1. MgZn6O7 (Cm), +1% biaxial strain in the (001) plane: rigid-ion Morse (force field) volume 11.8 Å³/atom